{"compound": "the gas-phase dissociation C2F5CH2OH⁻ (in loosely held pieces) → CF3CF2CH2 + OH⁻", "system": "parent molecule: 2,2,3,3,3-pentafluoro-1-propanol", "method": "ωB97M-V//ωB97X-D3(BJ)", "remark": "not checked against measurements", "dissociation energy D_0 [eV]": 2.51}
{"compound": "an O vacancy near the interface of amorphous HfO2 on amorphous InGaZn4O7", "system": "6.7 Å into the amorphous InGaZn4O7 from interface 1, at a site bonded to 2 Ga + 1 Zn", "method": "HISS", "remark": "one site in one model; one charge is only metastable; the glass itself may hold the carrier; not converged with the cell's size; a lower structure may be missing; the same calculation in HSE06 missed its lab check", "E(+2/0) − E_V, with E_V of amorphous InGaZn4O7 [eV]": 3.54}